DFT results

Task: estimate the DFT (r2SCAN) result for KNa5(PO4)2 (No. 4).
Answer: ρ 2.54 g/cm³, E_hull (compound itself excluded from the hull) 12 meV per atom and atomization energy per atom 4.60 eV per atom

Q: What does DFT (r2SCAN) give for Cr2O3F (No. 38)?
A: The ρ is 4.77 g/cm³, the E_hull (compound itself excluded from the hull) is 7 meV per atom, the atomization energy per atom is 5.18 eV per atom and the electronic DOS g(E_F) is 0.19 per eV per atom.

Q: What does r2SCAN+rVV10 give for Rb2CdGeTe4 (No. 70)?
A: The ρ is 4.72 g/cm³, the E_hull (compound itself excluded from the hull) is 24 meV per atom and the atomization energy per atom is 2.84 eV per atom.

Q: What does r2SCAN+U give for CuSnF6 (No. 2)?
A: The ρ is 4.71 g/cm³ and the E_hull (compound itself excluded from the hull) is -56 meV per atom.

Q: What does r2SCAN+U give for Na3Li3Fe3(PO4)4 (No. 199)?
A: The ρ is 2.93 g/cm³ and the E_hull (compound itself excluded from the hull) is 73 meV per atom.

Task: estimate the r2SCAN+rVV10 result for Pb4MgSeS4 (P3m1).
Answer: ρ 6.59 g/cm³, E_hull (compound itself excluded from the hull) 59 meV per atom and atomization energy per atom 3.74 eV per atom

Task: estimate the r2SCAN+rVV10 result for AuAsTe (No. 15).
Answer: ρ 8.85 g/cm³, E_hull (compound itself excluded from the hull) 3 meV per atom and atomization energy per atom 3.15 eV per atom

Q: What does vdW-DF3-opt2 give for BHS (No. 160)?
A: The ρ is 1.94 g/cm³ and the E_hull (compound itself excluded from the hull) is 36 meV per atom.

Task: estimate the DFT (r2SCAN) result for NaPd3Hg5 (No. 39).
Answer: ρ 11.52 g/cm³, E_hull (compound itself excluded from the hull) 18 meV per atom, atomization energy per atom 1.98 eV per atom and electronic DOS g(E_F) 0.29 per eV per atom

Q: What does DFT (r2SCAN) give for TiRhBe2 (No. 225)?
A: The ρ is 6.20 g/cm³, the atomization energy per atom is 4.93 eV per atom and the electronic DOS g(E_F) is 0.346 per eV per atom.

Q: What does r2SCAN+rVV10 give for TlBa8InSb6O24 (No. 119)?
A: The ρ is 7.09 g/cm³, the E_hull (compound itself excluded from the hull) is 26 meV per atom and the atomization energy per atom is 4.99 eV per atom.

Q: What does DFT (r2SCAN) give for BiTeF (P4/nmm)?
A: The ρ is 8.73 g/cm³, the E_hull (compound itself excluded from the hull) is 192 meV per atom and the atomization energy per atom is 2.93 eV per atom.